Crystal, Case, Functional, Result
an isolated pair of neutral Li and Y atoms, lowest electronic state found, scalar-relativistic r2SCAN, energy of the next electron configuration found above the lowest at 0.35 Å separation 0.60 eV; energy of the next electron configuration found above the lowest at 0.4 Å separation 0.22 eV; energy of the next electron configuration found above the lowest at 0.45 Å separation 0.11 eV; energy of the next electron configuration found above the lowest at 0.5 Å separation 0.16 eV; energy of the next electron configuration found above the lowest at 0.6 Å separation 0.14 eV; energy of the next electron configuration found above the lowest at 0.7 Å separation 0.53 eV
pair of neutral Al and V atoms in vacuum, lowest electronic state found, scalar-relativistic r2SCAN, energy of the next electron configuration found above the lowest at 1.8 Å separation 0.18 eV; energy of the next electron configuration found above the lowest at 2 Å separation 0.35 eV; energy of the next electron configuration found above the lowest at 2.2 Å separation 0.45 eV
pair of neutral Ge and Zr atoms in vacuum, lowest electronic state found, scalar-relativistic r2SCAN, energy of the next electron configuration found above the lowest at 1.1 Å separation 0.72 eV; energy of the next electron configuration found above the lowest at 1.2 Å separation 0.18 eV; energy of the next electron configuration found above the lowest at 1.3 Å separation 0.22 eV; energy of the next electron configuration found above the lowest at 1.4 Å separation 0.20 eV; energy of the next electron configuration found above the lowest at 1.5 Å separation 0.13 eV; energy of the next electron configuration found above the lowest at 1.6 Å separation 0.06 eV
pair of neutral Ba and Re atoms in vacuum, lowest electronic state found, scalar-relativistic r2SCAN, energy of the next electron configuration found above the lowest at 0.4 Å separation 0.74 eV; energy of the next electron configuration found above the lowest at 0.7 Å separation 0.06 eV; energy of the next electron configuration found above the lowest at 0.8 Å separation 0.75 eV; energy of the next electron configuration found above the lowest at 0.9 Å separation 0.98 eV; energy of the next electron configuration found above the lowest at 1.2 Å separation 0.59 eV; energy of the next electron configuration found above the lowest at 1.3 Å separation 0.83 eV
an isolated pair of neutral Ge and Tl atoms, lowest electronic state found, scalar-relativistic r2SCAN, energy of the next electron configuration found above the lowest at 2.2 Å separation 0.56 eV; energy of the next electron configuration found above the lowest at 2.4 Å separation 0.96 eV
pair of neutral Sr and Nb atoms in vacuum, lowest electronic state found, scalar-relativistic r2SCAN, energy of the next electron configuration found above the lowest at 0.5 Å separation 0.65 eV; energy of the next electron configuration found above the lowest at 0.6 Å separation 0.82 eV; energy of the next electron configuration found above the lowest at 0.7 Å separation 0.44 eV; energy of the next electron configuration found above the lowest at 0.8 Å separation 0.28 eV; energy of the next electron configuration found above the lowest at 0.9 Å separation 0.02 eV; energy of the next electron configuration found above the lowest at 1 Å separation 0.47 eV
pair of neutral Zn and Sn atoms in vacuum, lowest electronic state found, scalar-relativistic r2SCAN, energy of the next electron configuration found above the lowest at 2.4 Å separation 0.97 eV
pair of neutral Br and La atoms in vacuum, lowest electronic state found, scalar-relativistic r2SCAN, energy of the next electron configuration found above the lowest at 0.35 Å separation 0.12 eV; energy of the next electron configuration found above the lowest at 0.45 Å separation 0.14 eV; energy of the next electron configuration found above the lowest at 0.5 Å separation 0.75 eV; energy of the next electron configuration found above the lowest at 0.7 Å separation 0.40 eV; energy of the next electron configuration found above the lowest at 1 Å separation 0.56 eV; energy of the next electron configuration found above the lowest at 1.1 Å separation 0.12 eV
pair of neutral Sr and Te atoms in vacuum, lowest electronic state found, scalar-relativistic r2SCAN, energy of the next electron configuration found above the lowest at 1.4 Å separation 0.52 eV; energy of the next electron configuration found above the lowest at 1.5 Å separation 0.04 eV; energy of the next electron configuration found above the lowest at 1.6 Å separation 0.51 eV; energy of the next electron configuration found above the lowest at 1.8 Å separation 0.37 eV; energy of the next electron configuration found above the lowest at 2 Å separation 0.96 eV
pair of neutral P and Rb atoms in vacuum, lowest electronic state found, scalar-relativistic r2SCAN, energy of the next electron configuration found above the lowest at 2 Å separation 0.82 eV; energy of the next electron configuration found above the lowest at 2.2 Å separation 0.17 eV; energy of the next electron configuration found above the lowest at 2.4 Å separation 0.63 eV; energy of the next electron configuration found above the lowest at 2.6 Å separation 0.24 eV
pair of neutral Fe and Hg atoms in vacuum, lowest electronic state found, scalar-relativistic r2SCAN, energy of the next electron configuration found above the lowest at 1.1 Å separation 0.30 eV; energy of the next electron configuration found above the lowest at 1.2 Å separation 0.46 eV; energy of the next electron configuration found above the lowest at 1.3 Å separation 0.25 eV; energy of the next electron configuration found above the lowest at 1.4 Å separation 0.01 eV; energy of the next electron configuration found above the lowest at 1.5 Å separation 0.01 eV; energy of the next electron configuration found above the lowest at 1.6 Å separation 0.04 eV
pair of neutral Zn and Os atoms in vacuum, lowest electronic state found, scalar-relativistic r2SCAN, energy of the next electron configuration found above the lowest at 0.7 Å separation 0.90 eV; energy of the next electron configuration found above the lowest at 0.8 Å separation 0.85 eV; energy of the next electron configuration found above the lowest at 0.9 Å separation 0.86 eV; energy of the next electron configuration found above the lowest at 1 Å separation 0.93 eV; energy of the next electron configuration found above the lowest at 1.3 Å separation 0.40 eV; energy of the next electron configuration found above the lowest at 1.4 Å separation 0.32 eV
an isolated pair of neutral Mg and Al atoms, lowest electronic state found, scalar-relativistic r2SCAN, energy of the next electron configuration found above the lowest at 2.2 Å separation 0.27 eV; energy of the next electron configuration found above the lowest at 2.4 Å separation 0.63 eV; energy of the next electron configuration found above the lowest at 2.6 Å separation 0.68 eV
pair of neutral Ar and Hf atoms in vacuum, lowest electronic state found, scalar-relativistic r2SCAN, energy of the next electron configuration found above the lowest at 2.4 Å separation 0.02 eV; energy of the next electron configuration found above the lowest at 2.6 Å separation 0.03 eV; energy of the next electron configuration found above the lowest at 2.8 Å separation 0.05 eV; energy of the next electron configuration found above the lowest at 3 Å separation 0.03 eV; energy of the next electron configuration found above the lowest at 3.25 Å separation 0.01 eV; energy of the next electron configuration found above the lowest at 3.5 Å separation 0.01 eV
pair of neutral Ne and Ni atoms in vacuum, lowest electronic state found, scalar-relativistic r2SCAN, energy of the next electron configuration found above the lowest at 2.4 Å separation 0.08 eV; energy of the next electron configuration found above the lowest at 2.6 Å separation 0.05 eV
pair of neutral Tc and Os atoms in vacuum, lowest electronic state found, scalar-relativistic r2SCAN, energy of the next electron configuration found above the lowest at 0.35 Å separation 0.68 eV; energy of the next electron configuration found above the lowest at 0.4 Å separation 0.10 eV; energy of the next electron configuration found above the lowest at 0.45 Å separation 0.15 eV; energy of the next electron configuration found above the lowest at 0.5 Å separation 0.89 eV; energy of the next electron configuration found above the lowest at 0.6 Å separation 0.28 eV; energy of the next electron configuration found above the lowest at 0.7 Å separation 0.28 eV
pair of neutral Xe and La atoms in vacuum, lowest electronic state found, scalar-relativistic r2SCAN, energy of the next electron configuration found above the lowest at 1.6 Å separation 0.50 eV; energy of the next electron configuration found above the lowest at 1.8 Å separation 0.02 eV; energy of the next electron configuration found above the lowest at 2 Å separation 0.20 eV; energy of the next electron configuration found above the lowest at 2.2 Å separation 0.04 eV; energy of the next electron configuration found above the lowest at 2.4 Å separation 0.09 eV; energy of the next electron configuration found above the lowest at 2.6 Å separation 0.05 eV
pair of neutral Si and Ca atoms in vacuum, lowest electronic state found, scalar-relativistic r2SCAN, energy of the next electron configuration found above the lowest at 0.9 Å separation 0.73 eV; energy of the next electron configuration found above the lowest at 1 Å separation 0.63 eV; energy of the next electron configuration found above the lowest at 1.8 Å separation 0.43 eV; energy of the next electron configuration found above the lowest at 2 Å separation 0.33 eV; energy of the next electron configuration found above the lowest at 2.2 Å separation 0.05 eV; energy of the next electron configuration found above the lowest at 2.4 Å separation 0.31 eV
an isolated pair of neutral Se and Lu atoms, lowest electronic state found, scalar-relativistic r2SCAN, energy of the next electron configuration found above the lowest at 0.6 Å separation 0.09 eV; energy of the next electron configuration found above the lowest at 0.8 Å separation 0.66 eV; energy of the next electron configuration found above the lowest at 0.9 Å separation 0.60 eV; energy of the next electron configuration found above the lowest at 1.1 Å separation 0.52 eV; energy of the next electron configuration found above the lowest at 1.2 Å separation 0.12 eV; energy of the next electron configuration found above the lowest at 1.3 Å separation 0.39 eV
pair of neutral Si and Zr atoms in vacuum, lowest electronic state found, scalar-relativistic r2SCAN, energy of the next electron configuration found above the lowest at 1.4 Å separation 0.13 eV; energy of the next electron configuration found above the lowest at 1.5 Å separation 0.05 eV; energy of the next electron configuration found above the lowest at 1.6 Å separation 0.17 eV; energy of the next electron configuration found above the lowest at 1.8 Å separation 0.58 eV; energy of the next electron configuration found above the lowest at 2 Å separation 0.55 eV; energy of the next electron configuration found above the lowest at 2.2 Å separation 0.02 eV
pair of neutral He and Sr atoms in vacuum, lowest electronic state found, scalar-relativistic r2SCAN, energy of the next electron configuration found above the lowest at 1.3 Å separation 0.88 eV; energy of the next electron configuration found above the lowest at 1.4 Å separation 0.87 eV; energy of the next electron configuration found above the lowest at 1.5 Å separation 0.87 eV; energy of the next electron configuration found above the lowest at 1.6 Å separation 0.88 eV; energy of the next electron configuration found above the lowest at 1.8 Å separation 0.91 eV
pair of neutral C and Mn atoms in vacuum, lowest electronic state found, scalar-relativistic r2SCAN, energy of the next electron configuration found above the lowest at 0.125 Å separation 0.95 eV; energy of the next electron configuration found above the lowest at 0.15 Å separation 0.84 eV; energy of the next electron configuration found above the lowest at 0.2 Å separation 0.75 eV; energy of the next electron configuration found above the lowest at 0.25 Å separation 0.84 eV; energy of the next electron configuration found above the lowest at 0.3 Å separation 0.95 eV; energy of the next electron configuration found above the lowest at 0.35 Å separation 0.98 eV
an isolated pair of neutral Rh and Hg atoms, lowest electronic state found, scalar-relativistic r2SCAN, energy of the next electron configuration found above the lowest at 0.4 Å separation 0.85 eV; energy of the next electron configuration found above the lowest at 0.45 Å separation 0.34 eV; energy of the next electron configuration found above the lowest at 0.5 Å separation 0.86 eV; energy of the next electron configuration found above the lowest at 0.9 Å separation 0.96 eV; energy of the next electron configuration found above the lowest at 1 Å separation 0.48 eV; energy of the next electron configuration found above the lowest at 1.1 Å separation 0.10 eV
pair of neutral Mo and Re atoms in vacuum, lowest electronic state found, scalar-relativistic r2SCAN, energy of the next electron configuration found above the lowest at 0.4 Å separation 0.18 eV; energy of the next electron configuration found above the lowest at 0.45 Å separation 0.05 eV; energy of the next electron configuration found above the lowest at 0.5 Å separation 0.23 eV; energy of the next electron configuration found above the lowest at 0.6 Å separation 0.91 eV; energy of the next electron configuration found above the lowest at 0.7 Å separation 0.52 eV; energy of the next electron configuration found above the lowest at 0.8 Å separation 0.07 eV
pair of neutral Kr and Lu atoms in vacuum, lowest electronic state found, scalar-relativistic r2SCAN, energy of the next electron configuration found above the lowest at 3.25 Å separation 0.07 eV; energy of the next electron configuration found above the lowest at 3.5 Å separation 0.06 eV; energy of the next electron configuration found above the lowest at 3.75 Å separation 0.04 eV
an isolated pair of neutral Si and Ta atoms, lowest electronic state found, scalar-relativistic r2SCAN, energy of the next electron configuration found above the lowest at 0.25 Å separation 0.64 eV; energy of the next electron configuration found above the lowest at 0.4 Å separation 0.27 eV; energy of the next electron configuration found above the lowest at 0.5 Å separation 0.29 eV; energy of the next electron configuration found above the lowest at 0.6 Å separation 0.94 eV; energy of the next electron configuration found above the lowest at 0.8 Å separation 0.57 eV; energy of the next electron configuration found above the lowest at 1 Å separation 0.28 eV
pair of neutral Ba and Pt atoms in vacuum, lowest electronic state found, scalar-relativistic r2SCAN, energy of the next electron configuration found above the lowest at 0.4 Å separation 0.32 eV; energy of the next electron configuration found above the lowest at 0.45 Å separation 0.76 eV; energy of the next electron configuration found above the lowest at 0.5 Å separation 0.01 eV; energy of the next electron configuration found above the lowest at 0.7 Å separation 0.30 eV; energy of the next electron configuration found above the lowest at 0.8 Å separation 0.28 eV; energy of the next electron configuration found above the lowest at 0.9 Å separation 0.76 eV
pair of neutral Na and Pb atoms in vacuum, lowest electronic state found, scalar-relativistic r2SCAN, energy of the next electron configuration found above the lowest at 2.4 Å separation 0.82 eV; energy of the next electron configuration found above the lowest at 2.6 Å separation 0.63 eV
an isolated pair of neutral Mg and Hf atoms, lowest electronic state found, scalar-relativistic r2SCAN, energy of the next electron configuration found above the lowest at 0.3 Å separation 0.06 eV; energy of the next electron configuration found above the lowest at 0.35 Å separation 0.43 eV; energy of the next electron configuration found above the lowest at 0.4 Å separation 0.58 eV; energy of the next electron configuration found above the lowest at 0.45 Å separation 0.43 eV; energy of the next electron configuration found above the lowest at 0.5 Å separation 0.35 eV; energy of the next electron configuration found above the lowest at 0.6 Å separation 0.26 eV
an isolated pair of neutral Be and Mo atoms, lowest electronic state found, scalar-relativistic r2SCAN, energy of the next electron configuration found above the lowest at 0.4 Å separation 0.85 eV; energy of the next electron configuration found above the lowest at 0.45 Å separation 0.94 eV; energy of the next electron configuration found above the lowest at 0.5 Å separation 0.90 eV; energy of the next electron configuration found above the lowest at 0.6 Å separation 0.86 eV; energy of the next electron configuration found above the lowest at 0.7 Å separation 0.83 eV; energy of the next electron configuration found above the lowest at 0.8 Å separation 0.83 eV
an isolated pair of neutral Cu and Hf atoms, lowest electronic state found, scalar-relativistic r2SCAN, energy of the next electron configuration found above the lowest at 0.4 Å separation 0.44 eV; energy of the next electron configuration found above the lowest at 0.45 Å separation 0.35 eV; energy of the next electron configuration found above the lowest at 0.5 Å separation 0.53 eV; energy of the next electron configuration found above the lowest at 0.7 Å separation 0.56 eV; energy of the next electron configuration found above the lowest at 0.8 Å separation 0.64 eV; energy of the next electron configuration found above the lowest at 0.9 Å separation 0.83 eV
pair of neutral F and V atoms in vacuum, lowest electronic state found, scalar-relativistic r2SCAN, energy of the next electron configuration found above the lowest at 0.7 Å separation 0.59 eV; energy of the next electron configuration found above the lowest at 0.8 Å separation 0.32 eV; energy of the next electron configuration found above the lowest at 0.9 Å separation 0.09 eV; energy of the next electron configuration found above the lowest at 1 Å separation 0.31 eV; energy of the next electron configuration found above the lowest at 1.1 Å separation 0.33 eV; energy of the next electron configuration found above the lowest at 1.2 Å separation 0.12 eV